First-principles data

rhombohedral Zr2VW (R-3m, no. 166) / WC / net magnetic moment: 0.0 μB/atom
B2 NiMn, uniaxial strain ∥ [111]: +1.5% / r²SCAN+SOC / net magnetic moment: 2.4 μB/atom
cubic MgHfCoGa (F-43m, no. 216), cell parameters taken from MgHfRhGa / revTPSS / net magnetic moment: 0.2 μB/atom
tetragonal GdAuZn2Ga (I-4m2, no. 119) / PBEsol+SOC / net magnetic moment: 1.4 μB/atom